HSE06 gives the hafnium–vacancy complex (Hf_Al–V_Al) in alpha-aluminium oxide (charge +2, spin 2, about C1 symmetry, nucleus: O with 3 Al at 1.90 to 2.05 Å, 2.84 Å from the atom with the most spin) (remark: the ground state is unsure) a ¹⁷O HFC principal value Aii (lowest in magnitude) of 16.4 MHz, a ¹⁷O HFC principal value Aii (second largest in magnitude) of 17.7 MHz, a ¹⁷O A-tensor eigenvalue of largest magnitude of -74.8 MHz and a core spin-polarisation contribution to A_iso(¹⁷O) of 26.2 MHz.

HSE06 gives the chlorine–yttrium complex (Cl_O–Y_Zr) in monoclinic zirconium oxide (charge -1, spin 1/2, on the O site with 3 Zr at a mean 2.09 Å, about C1 symmetry, nucleus: O with 4 Zr at 2.15 to 2.29 Å, 3.76 Å from the atom with the most spin) a ¹⁷O HFC principal value Aii (lowest in magnitude) of 1.53 MHz, a ¹⁷O HFC principal value Aii (second largest in magnitude) of 1.70 MHz, a ¹⁷O A-tensor eigenvalue of largest magnitude of -5.40 MHz and a core spin-polarisation contribution to A_iso(¹⁷O) of 1.50 MHz.

HSE06 predicts that the sulfur–vacancy complex (S_O–V_Hf) in baddeleyite-type hafnium dioxide (charge -1, spin 1/2, on the O site with 3 Hf at a mean 2.08 Å, about C1 symmetry, nucleus: O with 3 Hf at 2.03 to 2.18 Å, 5.01 Å from the atom with the most spin) (remark: this charge is never the stable one) has a ¹⁷O HFC principal value Aii (lowest in magnitude) of -0.89 MHz, a ¹⁷O HFC principal value Aii (second largest in magnitude) of -0.96 MHz, a ¹⁷O A-tensor eigenvalue of largest magnitude of -5.66 MHz and a core spin-polarisation contribution to A_iso(¹⁷O) of 1.21 MHz.